First-principles data

compound, method, Hirshfeld charge on the Ta in the product [e], Hirshfeld charge on the Si in the product [e]
insertion reaction Ta(CH₃)₃Cl₂ + SiCl₂ → Ta(SiCl₂CH₃)(CH₃)₂Cl₂ in the gas phase, ωB97X-D3(BJ), 0.53, 0.21